La₄O₄Se₂S (space group Amm2), neutral Se vacancy, under selenium-rich conditions by r²SCAN -> unrelaxed defect formation energy 1.66 eV, total moment difference (final − initial) 0.0 μB